We ran r2SCAN+rVV10 on monoclinic K2HoYSe4 in No. 10 and found that its hole effective mass along [010] is 0.51 m_e, its hole effective mass along [100] is 0.51 m_e and its mh* (⊥ ab plane) is 3.0 m_e.

When hexagonal ScAuSn in No. 186 is calculated with r2SCAN, the intensity reflection coefficient at 450 nm is 52 %, the intensity reflection coefficient at 550 nm is 56 %, the intensity reflection coefficient at 633 nm is 51 % and the intensity reflection coefficient at 650 nm is 51 %.

We ran r2SCAN on monoclinic Cu8Al2Si in No. 12 and found that its intensity reflection coefficient at 450 nm is 57 %, its intensity reflection coefficient at 550 nm is 57 %, its intensity reflection coefficient at 633 nm is 63 % and its intensity reflection coefficient at 650 nm is 64 %.

When the 193Ir Mössbauer spectrum of Ca4RuIr2 in C2/m is calculated with r2SCAN, the Ir isomer shift relative to Ir metal is 2.32 mm/s.

We ran r2SCAN on trigonal Sc2Ir3In in No. 164 and found that its unscreened intraband plasma energy is 1.81 eV, its lowest plasmon frequency is 13.62 eV, its plasmonic FOM (−Re ε/Im ε) at 633 nm is 0.25, its solar absorptivity of the opaque material is 42 %, its daylight transmission at 10 nm thickness is 32 % and its energy width ΔE of the hyperbolic window is 0.00 eV.

We ran HSE06 on triclinic Na3Np2NbN6 in No. 2 and found that its calculated energy band gap is 1.00 eV.

We ran r2SCAN+rVV10 shifted to the HSE06 gap on CdCl6 in P-1 and found that its n at 589 nm along the indicatrix axis 32° from the crystallographic c axis is 1.70, its index of refraction at 30° to the a-axis for a wavelength of 589 nm is 1.72 and its real part of the refractive index at 589 nm with the electric field 29° off the b axis is 2.49.

When tetragonal V2CuSb3 in No. 115 is calculated with r2SCAN, the bulk resistivity times mean free path along the axis where the product is largest is 107 ×10⁻¹⁶ Ω m² and the spin polarization of the current is -76 %.

We ran r2SCAN on orthorhombic Sc4PdGe3 in No. 25 and found that its bulk modulus is 99 GPa.

In experiments on InSe (phase not stated), the formation enthalpy is -28 kcal/mol (298 K). We ran r2SCAN+rVV10 on orthorhombic InSe in No. 59 and found that its formation energy from the elements is -0.58 eV/atom.

When CrIr in Cmmm is calculated with r2SCAN, the reflectance trough wavelength is 600 nm and the R_min at the reflectivity dip is 56 %.

We ran r2SCAN+rVV10 on orthorhombic Cs2RbInP2 in No. 72 and found that its energy offset between the first and second valence bands is 0.04 eV.